{"formula": "Zn2SSe", "sg": "P3m1", "xc": "BEEF-vdW", "V/N [Å3/atom]": 22.3}
{"formula": "In4BSb5", "sg": "R3m", "xc": "DFT-r2SCAN", "lowest ω_opt(Γ) (< 0 if imaginary) [cm-1]": 26.57}